Formula, Space group, Case, Functional, Remark, Result
NaBiS₂, #59, -, B3LYP, doubtful: it includes the strain energy of another functional's geometry, energy relative to the I41/amd order -16.07 meV/atom
Pb2AlTaO6, P4/mmm, -, SevenNet-l3i5 (machine-learned potential), -, shear modulus (Hill average) 95.13 GPa; Young's modulus (Hill average) 240.8 GPa; elastic constant C11 313.1 GPa; elastic constant C12 104.1 GPa; elastic constant C13 112.3 GPa; elastic constant C33 259.7 GPa
C₁₀H₇F₂N₃O, #2, under 1 GPa pressure, HSE03, -, calculated band gap 3.97 eV
NbCo2Al, P4/mmm, -, PET-OMat-S (machine-learned potential), -, energy of formation -0.35 eV/atom
Ga2Al6P6BiSb, Cm, -, PET-OMAD-S (machine-learned potential), -, volume 22.5 Å³/atom
Ni9ZnSb2, I4/mmm, I4/mmm order with 67% unlike pairs, PBEsol, -, bulk modulus 197 GPa
Si2GeSn, Pmm2, +4.5% biaxial strain in the (001) plane, B3PW91, -, calculated band gap 0.82 eV
CoTi₃Cu₄, #99, -, r2SCAN, -, volume 13.1 Å³/atom
PbHg₄S₅, #139, -, vdW-DF, -, volume 24.3 Å³/atom
CH₃N₃O₂Se, #2, -, r2SCAN+D3(BJ)-ATM, -, volume 11.7 Å³/atom
In₄AlN₄Sb, #160, +2% (0001) biaxial strain, LDA, -, density of states within about 0.2 eV of the Fermi level 0.160 states/eV per atom
Hf4Zn2Cd5, P2/m, -, SevenNet-l3i5 (machine-learned potential), without LO-TO splitting, top optical phonon 192 cm-1
MgTe, #160, -, HSE06, -, bulk modulus 37 GPa
U₂NiHgSn₂, #187, -, PET-OMat-S (machine-learned potential), -, elastic constant C44 56.60 GPa; Poisson's ratio (Hill average) 0.333; longitudinal speed of sound in a polycrystal 3.127 km/s; transverse speed of sound in a polycrystal 1.565 km/s; elastic Debye temperature 187.2 K
C8H8N18O8, P-1, +2% biaxial strain in the (001) plane, rVV10, -, "hole mass (harmonic mean over directions) 5.242 m_e; energy relative to the unstrained cell 0.892 meV/atom; mean in-plane stress, positive in tension 0.663 GPa"
HfWO₅, #6, +2% (001) biaxial strain, PET-OMat-S (machine-learned potential), -, volume 13.7 Å³/atom
SnPb₄S₂Te₃, #107, -0.8% (001) biaxial strain, HSE06, -, lattice constant a 4.421 Å; lattice constant c 31.65 Å; density 7.487 g/cm³; mean distance to the nearest neighbour 2.960 Å; shortest distance from Te to its first shell of neighbours 3.083 Å; longest distance from Te to its first shell of neighbours 3.646 Å
LiLu2NbO6, P21/c, +1.6% biaxial strain in the (010) plane, HSE06, -, lattice constant a 5.339 Å; lattice constant b 5.454 Å; lattice constant c 9.585 Å; density 7.577 g/cm³; mean distance to the nearest neighbour 2.025 Å; shortest distance from Lu to its first shell of neighbours 2.179 Å
Ta₂Ir₅Co, #38, -0.5% (001) biaxial strain, LDA, -, density of states within about 0.2 eV of the Fermi level 0.488 states/eV per atom
Ti₄Co₃IrSb₄, #215, -, GW (G0W0@HSE06), -, calculated band gap 1.39 eV
Pt5Cu3, Cmmm, -, HSE06, -, elastic Debye temperature 268.5 K
Ta₄Pt₅Pd, #123, using the V₄Pt₅Pd cell parameters, PBEsol, -, density of states within about 0.2 eV of the Fermi level 0.550 states/eV per atom
Ga₃Al₃P₄N₂, #156, -2.4% (112̄0) biaxial strain, HSE06, -, calculated band gap 0.63 eV
ScCo₂NbO₆, #146, -, r2SCAN, -, largest spin moment on one atom 2.670 μB